r²SCAN run on tetragonal CsRbCd2F6 [P4/mmm] finished: energy above hull = 0.0 meV/atom, cohesive energy = 3.61 eV/atom, density = 5.27 g/cm³
r2SCAN+rVV10 run on monoclinic Na3LaCe2Se6 [C2/m] finished: largest spin moment within a sphere = 1.01 μB
r2SCAN+U+rVV10 run on monoclinic CrSbF10 [P21/c] finished: volume = 13 Å³ per atom
r²SCAN run on tetragonal Fe4Pt5Au [P4/mmm] finished: bulk modulus = 210 GPa